Calculations on Ca$_3$SiH$_2$ [Cmcm] with the Wannier-Mott model (on r2SCAN's masses and permittivity) yield a radius of the exciton by the Wannier-Mott model of 28.8 Å and a binding energy of the exciton by the Wannier-Mott model of 0.024 eV.

Calculations on Li$_2$Pt$_2$H$_3$ [Pmmm] with DFT-r2SCAN yield a phonon-limited resistivity at 300 K along the best direction in r2SCAN of 2.14 μΩ cm, a ratio of the highest to the lowest resistivity by direction in r2SCAN of 2.67, a phonon-limited resistivity at 77 K by Ziman's formula in r2SCAN of 0.37 μΩ cm, a rise of the phonon-limited resistivity with temperature at 300 K in r2SCAN of 0.519 % per K, a Drude lifetime of the electrons at 300 K in r2SCAN of 21.4 fs and a plasma energy in r2SCAN of 8.03 eV.

With DFT-PBE, we obtain for Li$_4$PdPt [P6/mmm] a volume of 13.8 Å³/atom.

With RPBE, we obtain for NaMg$_2$Pd$_2$Pt [P4/mmm] (compare: mixture) a volume in RPBE of 17.73 Å³ per atom and a formation energy in RPBE of -0.553 eV per atom.

Calculations on NaHgCl [P4/nmm] with r2SCAN+rVV10 yield a least plasma energy over polarisations of 0.76 eV, a share of sunlight that a flat surface absorbs of 53 %, a plasmonic quality −ε1/ε2 at 633 nm of 0.30 and a reflectance at 633 nm of 40 %.

With DFT-r2SCAN, we obtain for CsRb3Hg3 [P63/m] a formation energy of -0.20 eV/atom.

Calculations on TlLaCd3Se5 [P3m1] with r2SCAN+rVV10 yield a volume of 29.8 Å³/atom.

Calculations on KBa$_4$P$_3$ [I4/mcm] with r2SCAN+rVV10 yield a formation energy of -1.03 eV/atom.